{"formula": "Al/Ag(111) (single adatom, B step, triangular microfacet)", "xc": "transition-state theory on PBEsol with r2SCAN+rVV10's prefactor", "remark": "the same calculation in r2SCAN+rVV10 missed its lab check on barriers; the adatom is metastable, as it's lower once it enters or rearranges the surface", "hopping rate per path for step descent at 25 °C [s⁻¹]": 54000, "hopping rate per path for step descent at 100 °C [s⁻¹]": 2e+06, "hopping rate per path for step descent at 250 °C [s⁻¹]": 1.2e+08, "hopping rate per path for step descent at 400 °C [s⁻¹]": 1.2e+09}
{"formula": "a single Cu adatom at a close-packed step of Pt(100)", "xc": "transition-state theory on r2SCAN+rVV10", "remark": "this method missed its lab check on barriers; the program warned about an electronic state", "hopping rate per path for step descent at 25 °C [s⁻¹]": 0.0021, "hopping rate per path for step descent at 100 °C [s⁻¹]": 2.4, "hopping rate per path for step descent at 250 °C [s⁻¹]": 7700, "hopping rate per path for step descent at 400 °C [s⁻¹]": 670000}